{"formula": "trigonal Al3AsNP", "sg": "P3m1", "case": "-1.2% [0001] uniaxial strain", "xc": "DFT-PBEsol", "a [angstrom]": 3.665, "cell length c [angstrom]": 8.984, "density [g/cm3]": 3.191, "mean ε_trans [%]": 0.313}
{"formula": "trigonal Al4As3B4P5", "sg": "P3m1", "xc": "DFT-PBE", "a [angstrom]": 3.583, "cell length c [angstrom]": 24.40, "density [g/cm3]": 3.249, "average nearest-neighbor distance ⟨dNN⟩ [angstrom]": 2.170}
{"formula": "orthorhombic Ba2CrCu2O5", "sg": "Immm", "xc": "PBE+U", "a [angstrom]": 3.775, "unit-cell parameter b [angstrom]": 4.038, "cell length c [angstrom]": 19.04}
{"formula": "hexagonal Cd2SeTe", "sg": "P-6m2", "case": "P = 1.5 GPa", "xc": "DFT-PBE", "a [angstrom]": 4.154, "cell length c [angstrom]": 6.866, "density [g/cm3]": 6.981, "average nearest-neighbor distance ⟨dNN⟩ [angstrom]": 2.924, "shortest center-to-vertex distance in the Te coordination polyhedron [angstrom]": 3.003, "longest Te bond length in the first coordination shell [angstrom]": 3.003}
{"formula": "monoclinic As4Mo3Nb", "sg": "Pm", "case": "biaxially strained by +0.5% in the (001) plane", "xc": "DFT-PBEsol", "a [angstrom]": 6.017, "unit-cell parameter b [angstrom]": 3.395, "cell length c [angstrom]": 6.399, "density [g/cm3]": 8.645, "average nearest-neighbor distance ⟨dNN⟩ [angstrom]": 2.532, "shortest center-to-vertex distance in the As coordination polyhedron [angstrom]": 2.502}
{"formula": "monoclinic GdMo2O8Rb", "sg": "C2/c", "xc": "PBE+U", "a [angstrom]": 10.89, "unit-cell parameter b [angstrom]": 10.52, "cell length c [angstrom]": 7.887, "β angle of the conventional unit cell [deg]": 131.1}
{"formula": "zincblende ClCu", "sg": "F-43m", "xc": "DFT-PBE", "a [angstrom]": 5.426, "density [g/cm3]": 4.116, "average nearest-neighbor distance ⟨dNN⟩ [angstrom]": 2.349, "shortest center-to-vertex distance in the Cl coordination polyhedron [angstrom]": 2.349, "longest Cl bond length in the first coordination shell [angstrom]": 2.349, "measured": "a = 5.4 Å (sphalerite), density 4.14 g/cm³ (cubic, 298 K)"}
{"formula": "cubic perovskite O3PbZr", "case": "initial space group: Pm-3m", "xc": "DFT-PBEsol", "a [angstrom]": 4.134, "density [g/cm3]": 8.144, "average nearest-neighbor distance ⟨dNN⟩ [angstrom]": 2.238, "minimum Pb–neighbor distance d_min [angstrom]": 2.923, "measured": "a = 4.16 Å (cubic perovskite, paraelectric, 523 K), density 7.9826 g/cm³ (cubic perovskite, 520 K, X-ray density from lattice constant)"}